We ran rev-vdW-DF2//r2SCAN+rVV10 on the reaction O-[C3H9Si]* + Hf(NMe2)4 → O-Hf(NMe2)3* + [C3H9Si]NMe2 (Hf(NMe2)4 = tetrakis(dimethylamido)hafnium) at a full inhibitor layer of (dimethylamino)trimethylsilane (bound by SiMe3(NMe2) + H* → SiC3H9* + C2H7N; 0.7 per nm²) on methylated amorphous SiO2 (a model of SiOCH), with 2.8 Si-CH3 and 1.4 OH per nm² (1.45 nm² cell) (remark: not checked against measurements; an unconfirmed saddle; one patch of a glass that a learned potential made; the slab may have a lower form) and found that its transition-state energy relative to the separated reactants is 0.75 eV and its activation energy from the adsorbed state is 1.52 eV.
When the reaction [C2H5S]* + Hf(NMe2)4 → NMe2* + [C2H5S]Hf(NMe2)3 (Hf(NMe2)4 = tetrakis(dimethylamido)hafnium) at a full inhibitor layer of ethanethiol (bound by EtSH + OH* → C2H5S* + H2O; 3.3 per nm²) on amorphous HfO2 with 6.7 OH per nm² (1.19 nm² cell) is calculated with HSE06-D3(BJ)//r2SCAN+rVV10 (remark: not checked against measurements; from a constrained structure, not a true saddle; one patch of a glass that a learned potential made; the products lie above the transition state), the transition-state energy relative to the separated reactants is -0.24 eV.
We ran rev-vdW-DF2//r2SCAN+rVV10 on the reaction Ru(C6H6)(chd) → C12H13Ru* + H* (by C-H scission; Ru(C6H6)(chd) = (benzene)(1,3-cyclohexadiene)ruthenium) at a full inhibitor layer of acetic acid (bound by AcOH → C2H3O2* + ½ H2; 7.6 per nm²) on bare Ru(0001) (1.57 nm² cell) (remark: not checked against measurements; from a constrained structure, not a true saddle; the inhibitors move aside, over an unknown barrier) and found that its transition-state energy relative to the separated reactants is 6.71 eV, its activation energy from the adsorbed state is 7.06 eV and its change in transition-state energy on inhibition, inhibited minus uninhibited, most favourable site on each surface is 9.33 eV.
We ran r2SCAN+rVV10 on the reaction O-H* + MoO2Br2 → O-MoO2Br* + HBr at a full inhibitor layer of aniline (bound by aniline + OH* → C6H6N* + H2O; 4.5 per nm²) on amorphous Al₂O₃ film surface with an areal OH density of 7.2/nm² (A = 1.11 nm² per cell) (remark: not checked against measurements; one patch of a glass that a learned potential made; the slab has a lower form; the top may be a constrained point on the way into the layer) and found that its transition-state energy relative to the separated reactants is 1.22 eV and its change in transition-state energy on inhibition, inhibited minus uninhibited, most favourable site on each surface is 2.24 eV.
When the reaction HfCp(NMe2)3 → C11H22HfN3* + H* (by C-H scission; HfCp(NMe2)3 = (cyclopentadienyl)tris(dimethylamido)hafnium) at a full inhibitor layer of 1-hexyne (bound by BuCCH → C6H9* + ½ H2; 5.4 per nm²) on bare W(110) (1.48 nm² cell) is calculated with optB88-vdW//r2SCAN+rVV10 (remark: not checked against measurements; from a constrained structure, not a true saddle), the transition-state energy relative to the separated reactants is 4.66 eV, the activation energy from the adsorbed state is 5.49 eV and the change in transition-state energy on inhibition, inhibited minus uninhibited, most favourable site on each surface is 7.18 eV.
When the reaction [C5H14NSi]* + Mo(NtBu)2(NMe2)2 → NMe2* + [C5H14NSi]Mo(NtBu)2(NMe2)* (Mo(NtBu)2(NMe2)2 = bis(tert-butylimido)bis(dimethylamido)molybdenum) at a full inhibitor layer of (dimethylamino)trimethylsilane (bound by SiMe3(NMe2) → SiC5H14N* + ½ H2; 2.0 per nm²) on clean (110) surface of molybdenum (A = 1.54 nm² per cell) is calculated with r2SCAN+rVV10 (remark: not checked against measurements), the transition-state energy relative to the separated reactants is 0.15 eV, the activation energy from the adsorbed state is 1.45 eV and the final-state energy with products adsorbed, relative to reactants at infinite separation is -0.98 eV.
We ran optB88-vdW//r2SCAN+rVV10 on the reaction O-H* + HfCpCl3 → O-Hf(C5H5)Cl2* + HCl (HfCpCl3 = trichloro(cyclopentadienyl)hafnium) on β-Si₃N₄(0001) with mixed OH/NH termination (6.0 and 6.0 groups per nm², respectively) (A = 1.50 nm² per cell) (remark: r2SCAN+rVV10 missed its lab check on barriers; the slab has a lower form) and found that its transition-state energy relative to the separated reactants is -0.19 eV.
We ran rev-vdW-DF2//r2SCAN+rVV10 on the reaction Ru(chd)(CO)3 → C9H7O3Ru* + H* (by C-H scission, on the surface's metal atoms; Ru(chd)(CO)3 = tricarbonyl(1,3-cyclohexadiene)ruthenium) at a full inhibitor layer of acetic acid (bound by AcOH → C2H3O2* + ½ H2; 5.6 per nm²) on bare TiN(100) (1.78 nm² cell) (remark: not checked against measurements; from a constrained structure, not a true saddle) and found that its transition-state energy relative to the separated reactants is 3.79 eV and its change in transition-state energy on inhibition, inhibited minus uninhibited, most favourable site on each surface is 3.65 eV.